DFT results

Nd3NiGaS7 (P63), (10-10) surface, ending in half a plane of Ni over 2 S by r²SCAN (remark: 4f moments left out) => local moment on the nickel atoms nearest the surface 1.26 μB
(001)-oriented orthorhombic CeZn3 surface (Pnma, no. 62), terminated by Ce over Zn by r²SCAN => local moment on the cerium atoms nearest the surface 1.07 μB
(110)-oriented pyrochlore Gd2Ru2O7 surface, terminated by half a plane of GdRu over 2 O by r²SCAN => local moment on the gadolinium atoms nearest the surface 6.79 μB, local moment on the ruthenium atoms nearest the surface 1.55 μB
(01-1)-oriented triclinic Co2B2O5 surface (P-1, no. 2), terminated by O over Co by r2SCAN+U => local moment on the cobalt atoms nearest the surface 2.59 μB
(130)-oriented orthorhombic CaV2O4 surface (C2221, no. 20), terminated by CaO over 2 O by r2SCAN+U => local moment on the vanadium atoms nearest the surface 1.46 μB
(10-11)-oriented rhombohedral Cu2Cr3TaS8 surface (R-3m, no. 166), terminated by half a plane of Cr over Cu by r²SCAN => local moment on the chromium atoms nearest the surface 2.95 μB
YCo2AsN (Cmcm), (100) surface, ending in YCo2AsN over YCo2AsN by r²SCAN => local moment on the cobalt atoms nearest the surface 1.37 μB
LaCo2AsN (Cmcm), (112) surface, ending in Co over As by r²SCAN => local moment on the cobalt atoms nearest the surface 1.55 μB